First-principles data

LDA run on SnHfS2Se2, nanosheet finished: WF = 6.29 eV
PBEsol run on Mo2WNbTa2(010) (space group Cmm2), 4.6 Å film finished: WF = 4.67 eV
PW91 run on WC-type TaN(11-20), 7.3 Å film finished: WF = 4.47 eV; vs experiment: TaN (phase not stated): work function 4.3 eV (film, approximate, gate metal)
PBEsol run on CoPdSi2 (space group P21), (001) surface, 13.8 Å film finished: WF = 4.91 eV
PBE run on B20 CoSi(001), 4.4 Å film finished: WF = 4.64 eV; vs experiment: CoSi (P213): work function 4.87 eV (polycrystal)
PBE run on V3Mn (space group Cmmm), (010) surface, 6.4 Å film (remark: doubtful) finished: WF = 4.80 eV
PBE run on rock-salt YBi (space group Fm-3m), (001) surface, 6.3 Å film finished: WF = 3.96 eV
PBEsol run on face-centered cubic Au(111), 18.8 Å film finished: WF = 5.37 eV; vs experiment: work function 5.33 eV (single crystal, (111) face, recommended from several methods)